DFT results

crystal & case & theory & remark & result \\
\hline
amorphous SiO2 surface with 1.4 free OH/nm² & etch step (*O)3SiF + HF(g) + HF(g) → (*O)2SiF2 + *OH + HF(g) (HF breaking the Si-O back bond, with a second HF as the proton's relay), at the Si that starts bonded to F at 1.58, O at 1.62, O at 1.64 and O at 1.66 Å, whose 1.66 Å bond breaks, 1.45 nm² cell & HSE06-D3(BJ)//r2SCAN+rVV10 & not checked against measurements; a lower adsorbed state, with the proton already passed, may exist; one patch of a glass that a learned potential made; one site of one small amorphous model; the surface is metastable, as it has a lower form & energy change on co-adsorbing the two unreacted molecules (negative means bound) -1.12 eV \\
Si(100)-(2×1), with one H on each dimer atom & etch step (*Si)SiF3 + HF(g) + HF(g) → *SiH + HF(g) + SiF4(g) (HF breaking the last Si-Si back bond, with a second HF as the proton's relay; once the site has reacted with 2 HF), 1.18 nm² cell & ωB97M-V//r2SCAN+rVV10 with a CCSD(T) cluster correction & not checked against measurements & total co-adsorption energy of the two molecules in the initial state, negative for binding -0.63 eV; ΔE_rxn (separated reactants → separated products) -1.54 eV; energy change from the separated reactants to the products as adsorbed, desorption not included -1.99 eV; desorption energy of the two gaseous products together 0.46 eV \\